Task: estimate the r2SCAN result for Pd_Si in hexagonal Ti3SiC2 in P63/mmc, #194.
Answer: Bader charge of Pd -1.15 e, magnetic moment of Pd 0 μB, relaxation volume 6.2 Å³, shortest Pd-Ti distance 2.77 Å and shortest Pd-Si distance 2.79 Å

Q: What does r2SCAN give for Pd_i in cubic Nb in Im-3m, #229?
A: The Bader charge of Pd is -1.42 e, the magnetic moment of Pd is 0 μB, the relaxation volume is 24.3 Å³ and the shortest Pd-Nb distance is 2.36 Å.

Task: estimate the r2SCAN result for Pd migration by the interstitial mechanism in MoP in P-6m2.
Answer: Bader charge of Pd (at the transition state) -0.31 e, magnetic moment of Pd (at the transition state) 0 μB, relaxation volume (at the transition state) 22.8 Å³, shortest Pd-Mo distance (at the transition state) 2.31 Å and shortest Pd-P distance (at the transition state) 2.49 Å